Simulation summary

r2SCAN predicts that B at the coincidence interface of Mo(110) with Ti-terminated TiN(111) (one solute atom per 0.98 nm², matched at 14:13 surface cells, rotated by 0.8°, TiN strained by 0.2% and -2.7%) (remark: this method missed its lab check; an idealized interface, with no sites tried inside the TiN) has a Rice-Wang strengthening energy per solute atom (positive = strengthening, negative = embrittling), solute remaining on the Mo surface of 0.17 eV and a work of separation with solute minus that without, per area (solute on the Mo side of the fracture) of 0.03 J m-2.
r2SCAN predicts that Si-site W at the (011) twin boundary in the C54 phase of TiSi2 (areal solute density 1/1.13 nm⁻², indices referred to a cell with a < b < c) (remark: not checked against measurements) has a Rice-Wang change in cleavage work per impurity atom (negative when embrittling), impurity at its minimum-energy site on either cleaved surface of -0.61 eV, a change in the Griffith work of interfacial separation due to the solute (most stable site on either fracture surface) of -0.09 J m-2 and a segregation energy at the free surface for the solute in its preferred site on either fracture surface, zero at a substitutional site in bulk TiSi2 (negative = segregates) of -0.93 eV.
RPBE predicts that bcc Mo Σ5 (210)[001] symmetrical tilt grain boundary with Ti impurity (one segregated atom for every 0.89 nm² of boundary) (remark: only its sign in r2SCAN was checked against measurements) has a Rice-Wang change in cleavage work per impurity atom (negative when embrittling), impurity at its minimum-energy site on either cleaved surface of -0.26 eV.
PBEsol gives oxygen interstitial solute in the (101)[010] symmetric tilt grain boundary of the θ-CuAl2 phase (one segregated atom for every 0.92 nm² of boundary) (remark: not checked against measurements; a lower structure of the clean boundary exists) a Rice-Wang change in cleavage work per impurity atom (negative when embrittling), impurity at its minimum-energy site on either cleaved surface of 0.30 eV.